Simulation summary

crystal	symmetry	case	functional	result
SnNi<sub>2</sub>Hf<sub>2</sub>	P4<sub>2</sub>/mnm	(100) slab, 7.0 Å slab	HISS	WF 3.83 eV
PbLi<sub>2</sub>O<sub>3</sub>	C2/c	(010) slab, 4.6 Å slab	DFT-PBEsol	E<sub>surf</sub> 1.52 J m-2